Simulation summary

We ran r2SCAN on Sr4PtZn3 (Pmm2) and found that its CIE L* is 81, its CIE 1976 a* coordinate is -2, its b* value is 11 and its chroma in the CIE L*a*b* colour space is 11. When tetragonal FeNb4Si (P4/mcc) is calculated with r2SCAN, the rigidity modulus is 98.5 GPa, the Young's modulus of elasticity is 251 GPa, the ν is 0.28, the crystallographic density Dx is 7.79 g/cm^3, the bulk modulus (K) is 187 GPa and the universal anisotropy is 0.02.